{"formula": "monoclinic Co-Rh-Pt-Ni compound CoRh₄PtNi₂", "sg": "Cm", "xc": "PET-OMat-S (machine-learned potential)", "energy of formation [eV per atom]": 0.03}
{"formula": "tetragonal scandium arsenide Sc₂As", "sg": "P4/nmm", "xc": "r²SCAN", "energy of formation [eV per atom]": -1.13}
{"formula": "monoclinic Cd₃Zn₂Se₃TeS", "sg": "Cm", "xc": "PBEsol", "energy of formation [eV per atom]": -0.55}
{"formula": "tetragonal indium monotelluride", "sg": "I4/mcm", "xc": "PBEsol", "energy of formation [eV per atom]": -0.25, "measured": "formation enthalpy = -17.2 kcal/mol (298 K)"}
{"formula": "tetragonal Cd₂GeSe₄", "sg": "I4̄2m", "xc": "SCAN+rVV10", "remark": "doubtful: it includes the strain energy of another functional's geometry", "energy of formation [eV per atom]": -0.49}
{"formula": "Ba3Al2Sn2", "sg": "Immm", "xc": "BEEF-vdW", "remark": "doubtful: it includes the strain energy of another functional's geometry", "energy of formation [eV per atom]": -0.52}
{"formula": "tetragonal calcium copper arsenide CaCu₈As₄", "sg": "I4/m", "xc": "HSE06", "remark": "doubtful: it includes the strain energy of another functional's geometry", "energy of formation [eV per atom]": -0.24}
{"formula": "orthorhombic SrPb₄Se₂S₃", "sg": "Immm", "xc": "BEEF-vdW", "energy of formation [eV per atom]": -0.93}
{"formula": "orthorhombic magnesium cadmium sulfide MgCdS₂", "sg": "Pna2₁", "xc": "MS-PBEl", "remark": "doubtful: it includes the strain energy of another functional's geometry", "energy of formation [eV per atom]": -1.04}
{"formula": "monoclinic strontium scandium bismuth oxide Sr₂ScBiO₆", "sg": "P2₁/c", "xc": "SevenNet-0 (machine-learned potential)", "energy of formation [eV per atom]": -2.47}
{"formula": "monoclinic HfZrS₂Se₂", "sg": "Cm", "case": "nanosheet, 1L nanosheet", "xc": "PET-OMAD-S (machine-learned potential)", "remark": "doubtful: it includes the strain energy of another functional's geometry", "energy of formation [eV per atom]": -1.45}
{"formula": "W2O3IBr3", "sg": "Cm", "xc": "rev-vdW-DF2", "energy of formation [eV per atom]": -1.44}